Compound; Space group; Case; Method; Lowest two-atom swap energy from a machine-learned potential (MLIP-relaxed cells, no DFT relaxation) [eV]; E(lowest other ordering) − E(crystal) from an ML potential (ML-relaxed cells without DFT relaxation, smallest cells only unless clearly negative in another) [meV per atom]
magnesium vanadium oxide Mg4VO5; R-3m; pair: Mg V; a learned potential; 0.03; 3
vanadium nickel germanide V6NiGe; Pm-3; pair: Ge Ni; a learned potential; -0.29; -20